Simulation summary

According to r2SCAN, rhombohedral calcium zirconium oxide (space group R-3, rhombohedral) has a compression modulus of 138 GPa. Experiment gives CaZrO3 (GdFeO3-type perovskite, Pnma) a bulk modulus of 154 GPa (isothermal, from high-pressure compression).